First-principles data

ordered Si₀.₅Ge₀.₅O₂ [I4₁md], (110) facet, 4.3 Å slab by GGA-PBEsol → γ_surf 1.08 J m-2
pyrargyrite Ag₃SbS₃, tin substitutional on antimony (Sn(Sb)), site fraction 1/6 by r²SCAN (remark: doubtful) → net spin magnetisation per cell 0.451 Bohr magnetons, largest local magnetic moment (spin contribution) 0.049 Bohr magnetons
ordered AgBr₀.₅I₀.₅ [R3m], (112̄0) facet, 8.9 Å slab by TPSS (remark: doubtful: it includes the strain energy of another functional's geometry) → γ_surf 0.00 J m-2
VHfS4 [P2/m], sheet, 1 layer by DFT-LDA (remark: doubtful) → cleaving energy 0.31 J m-2
zinc-blende GaSb [F4̄3m], sulfur substitutional on antimony (S(Sb)), site fraction 1/16 by GGA-PBE → cell parameter a 6.200 Å, mean distance between the dopant and its 4 nearest neighbours 2.564 Å, per-atom volume change ΔV/V_0 -0.986 %
orthorhombic AgInS₂, (110) facet, 10.6 Å slab by r²SCAN → average nearest-neighbour interatomic distance 2.426 Å, geometric slab thickness excluding atomic radii 10.91 Å, minimum atomic pair distance r_min 2.337 Å
Bi2 Se1 Te2 [P2/m] by HSE06@PBE → computed band gap 0.64 eV [observed: Bi2 Se1 Te2 (R-3m): band gap = 0.3 eV (n-type)]
O6 Sn1 Sr2 Zr1 [P4/mmm] by GGA-PBEsol → volume per atom 13.7 A^3/atom